Formula, Space group, System, Functional, Remark, Result
hydroxylated m-HfO2(-111) with terminal and bridging OH coverages of 2.3 and 2.3 nm⁻², -, "C atom (in C4H13N2OZr; bonded to 3 H and N; one of 4 alike) of the adsorbed product of the step O-Zr(NMe2)3* + H2O → O-Zr(NMe2)2(OH)* + HNMe2 (earlier: Zr(NMe2)4 binds at O-H and loses NMe2 as HNMe2), θ = 0.76 nm⁻²", r2SCAN ΔSCF on r2SCAN+rVV10 geometries, "its lab check passed, but had no case like this; the product may have lower forms", "C 1s core ionization energy (relative to the vacuum level of the surface with no adsorbate, calibrated using one experimental peak) 290.28 eV"
"6-atom Rh cluster on the β-Si3N4(10-10) surface with NH2 and NH groups at 4.5 and 4.5 per nm², respectively", -, "most stable structure located, not reacted with the substrate", r2SCAN+rVV10, this method missed its lab check; may include a change of the surface itself; an atom lies within the surface, energy per atom relative to the bulk metal 2.21 eV; binding energy per atom relative to free atoms (positive = bound) 3.58 eV; splitting energy into 4-atom + 2-atom adsorbed clusters 3.41 eV; splitting energy into 3-atom + 3-atom adsorbed clusters 3.83 eV
InAl7N8, Cm, "Pt_In, ordered alloy, elemental reference states for all atomic chemical potentials", HSE, a hybrid suits this metal reservoir poorly; not checked against measurements, charge-state -2 formation energy (EF at the VB maximum) 10.14 eV; charge-state -3 formation energy (EF at the VB maximum) 14.28 eV
otherwise clean InN(10-10), -, "reaction Ga(C2H5)3(g) + NH2* → NH(Ga(C2H5)2)* + C2H6(g) (exchange with a surface group; the two bonds swap partners) at a surface In atom, a neighbouring N bears H, 1.61 nm² cell", transition-state theory on r2SCAN+rVV10, not checked against measurements; a higher saddle may lie on the way; other bonds change too; the surface rearranged as it relaxed, "base-10 logarithm of the rate constant (s⁻¹) at 400 °C, with an intermediate as the initial state -6.3; base-10 logarithm of the rate constant (s⁻¹) at 550 °C, with an intermediate as the initial state -2.7; base-10 logarithm of the rate constant (s⁻¹) at 700 °C, with an intermediate as the initial state -0.2"
hafnon (HfSiO4), -, "La_Hf–F_O center, charge -1, spin 1/2, about Cs symmetry, nucleus: O with 1 Si at 1.64 Å and 2 Hf at 2.12 to 2.17 Å, 2.88 Å from the atom with the most spin", HSE, this charge is never the stable one, p-projected spin magnetization within the atom's PAW sphere 0.033 electrons
β-SiC, -, "Li_C, 1 × 10²⁰ defects per cm³ in the +1 charge state, 2 unpaired spins each, lithium displaced to an interstitial-like position next to its vacated site, excluding scattering by free carriers", r2SCAN + T-matrix and Boltzmann transport, "this method missed its lab check on dopants that give free carriers; the defect's scattering is probably a little low; leaves out scattering by the defect's spin or reorientation; rough, as a distortion around the defect is nearly unstable", ⟨τph-def⁻¹⟩ at 2 THz (IFC perturbation only) 46 ns⁻¹; ⟨τph-def⁻¹⟩ at 3 THz (IFC perturbation only) 260 ns⁻¹; ⟨τph-def⁻¹⟩ at 4 THz (IFC perturbation only) 290 ns⁻¹; ⟨τph-def⁻¹⟩ at 6 THz (IFC perturbation only) 200 ns⁻¹; ⟨τph-def⁻¹⟩ at 8 THz (IFC perturbation only) 170 ns⁻¹; ⟨τph-def⁻¹⟩ at 12 THz (IFC perturbation only) 150 ns⁻¹
adsorbed H2O on Mo(321) with preadsorbed Br at 7.2 atoms/nm², -, cell cross-section 1.11 nm^2, r2SCAN+rVV10//rev-vdW-DF2, the same calculation in rev-vdW-DF2 missed its lab check on clean surfaces, adsorption energy E_ads (negative = bound) -0.83 eV; change in adsorption energy relative to the clean surface (positive = weaker binding) 0.15 eV
amorphous In-Ga-Zn oxide (In:Ga:Zn = 2:1:3), -, "Zn atom (bonded to 4 O; to 5 O without the defect; 2.16 Å from the defect) at an O vacancy (charge 0; the missing O was bonded to 1 In and 3 Zn; nearest metals In at 1.4 Å, Zn at 1.9 Å, Zn at 2.0 Å, Zn at 2.2 Å and Zn at 3.2 Å)", HSE06 on r2SCAN geometries, such values missed their lab check; a learned potential made the glass, ⁶⁷Zn quadrupole coupling constant (C_Q) -24.6 MHz
adsorbed COOH on Ir(111) with preadsorbed CH2CHCH2 at 2.9 per nm², -, cell cross-section 1.03 nm^2, optB88-vdW//rev-vdW-DF2, the same calculation in rev-vdW-DF2 missed its lab check on clean surfaces, formation energy w.r.t. H2O(g) + CH4(g) + H2(g) 1.04 eV; change in adsorption energy relative to the clean surface (positive = weaker binding) 0.06 eV
intermediate of the gas-phase ligand exchange Pt(CH3)2(cod) + SiH(CH3)3 → PtH(CH3)(cod) + Si(CH3)4, -, "singlet, whose only reacting bonds are the old Pt-C and the new Pt-H; cod: 1,5-cyclooctadiene", ωB97M-V//ωB97X-D3(BJ), not checked against measurements, ΔH(298 K) relative to separated reactants 3.9 kJ mol⁻¹
antiferrodistortive SrTiO3, -, "Sc_Ti–Na_Sr center, charge -1, spin 1/2, about C1 symmetry, nucleus: Sc with 6 O at 2.03 to 2.09 Å, part of the defect, 4.32 Å from the atom with the most spin", HSE, transition-metal guests' couplings missed their lab check; this charge is never the stable one; some of the distortion may be the host's own, isotropic ⁴⁵Sc hyperfine coupling constant A_iso 2.27 MHz; axial anisotropic part b of the scandium-45 hyperfine tensor (A∥ = a + 2b) 1.31 MHz
gas-phase insertion TS for SiH(CH3)3 + SiHCl → CH3SiH(CH3)SiHClCH3, -, on the singlet surface, ωB97X-D3(BJ), -, imaginary frequency magnitude 369 cm^-1; q_Hirshfeld (first reactant fragment) 0.10 e